First-principles data

| crystal | system | functional | remark | adsorption energy E_ads (negative = bound) [eV] |
|---|---|---|---|---|
| H2 adsorbed on the Ru(0001) surface precovered with 7.9 × 10^14 H atoms/cm² | 1.02 nm² cell | rev-vdW-DF2 | this method missed its lab check on clean surfaces | -0.53 |